Task: estimate the SevenNet-0 (machine-learned potential) result for the Ni-Cu-Al compound NiCuAl3 (R3m).
Answer: lowest optical phonon frequency at Γ (imaginary shown as negative) 73.35 cm-1

Q: What does GGA-PBEsol give for the Ca-Zn-In compound Ca4Zn3In (I4/mmm)?
A: The lowest optical phonon frequency at Γ (imaginary shown as negative) is 50.60 cm-1.

Task: estimate the SevenNet-0 (machine-learned potential) result for the lanthanum zinc arsenide LaZn2As2 (P-3m1).
Answer: lowest optical phonon frequency at Γ (imaginary shown as negative) 65.54 cm-1

Task: estimate the GGA-PBEsol result for the Pt-Ni-Cu compound Pt5NiCu4 (P4/mmm).
Answer: lowest optical phonon frequency at Γ (imaginary shown as negative) 43.29 cm-1